Simulation summary

According to r2SCAN+D3(BJ), 1T-platinum(IV) sulfide (biaxial ε∥ = +1%, (10-10) plane) (remark: doubtful) has a conduction-band effective mass of 0.31 mₑ.
According to TASK, boron iodide (space group P63/m) (2 GPa) has a conduction-band effective mass of 1.45 mₑ.
At the TPSS level, CaO6Br2 (space group C2/c) (remark: doubtful) shows a conduction-band effective mass of 1.16 mₑ.
At the DFT (r2SCAN) level, C2P2O6Te2 (space group C2/c) (6 GPa) shows a conduction-band effective mass of 0.72 mₑ.
At the r2SCAN+D3(BJ)+SOC level, CI3F (space group Pnma) (remark: doubtful) shows a conduction-band effective mass of 1.96 mₑ.
At the hybrid DFT (HSE06) level, BSb (space group P42/mnm) shows a conduction-band effective mass of 0.34 mₑ.
At the hybrid DFT (HSE06) level, CsGeO6I (space group P312) shows a conduction-band effective mass of 0.56 mₑ.
At the r2SCAN+D4 level, C6H6In2I2Se4 (space group P-1) (1 GPa) shows a conduction-band effective mass of 0.62 mₑ.